Simulation summary

r2SCAN+rVV10 gives the (010) facet of monoclinic TaIn6Ni12Te12 (space group P21/m, no. 11) (spin-restricted) an E_surf of 0.70 J/m2.
r2SCAN gives Ga2SeS (space group P63mc) a magnetic moment of 0.00 μB/atom.